Calculated properties

r2SCAN+rVV10 gives Mo2STe3 [P-6m2] a cell length a of 3.441 angstrom and a c of 27.51 angstrom.
revTPSS gives a neutral Co_Sb center in cobalt antimonate (CoSb2O6) [#162] (27-atom supercell, referenced to the pure elements) (remark: not the ground state; doubtful: it includes the strain energy of another functional's geometry) a formation energy E_f of 2.92 eV.
GGA-PBEsol gives a neutral V_As center in CoCuAs [#129] (24-site supercell) an average DOS within approximately ±0.4 eV of the Fermi level of 0.547 states/eV per atom, a total magnetic moment per cell of 0.000 Bohr magnetons and a largest local magnetic moment (spin contribution) of 0.000 Bohr magnetons.
r²SCAN gives a Be_In center in φ-In2Ag [#140] (site fraction 1/16) (remark: doubtful: the k-mesh, or the interpolation on it, may be too coarse) a cell length a of 6.821 angstrom and a c of 5.693 angstrom.